DFT results

r2SCAN meta-GGA gives SrCuSi3 in I4mm a density of 4.36 g/cc, a decomposition energy ΔEd (compound minus competing phases) of 70 meV/atom, a cohesive energy Ec of 4.22 eV per atom and a N(EF) of 0.19 per eV per atom.